Simulation summary

With PBEsol, we obtain for CaCrRh2 (No. 123) (at 12 GPa) a DOS near EF (about ±0.2 eV) of 0.769 states/eV per atom, an average Fermi velocity of 3.371 10⁵ m/s, a spin polarisation near the Fermi level of 22.43 %, a largest local spin magnetic moment μ_spin of 1.680 μ_B, a magnetocrystalline anisotropy energy (positive for an easy axis) of 0.047 meV per atom and a MCA energy density (+ easy axis, − easy plane) of 0.511 MJ/m³.
Calculations on IrCu5 (R32) with r²SCAN yield a DOS near EF (about ±0.2 eV) of 0.441 states/eV per atom.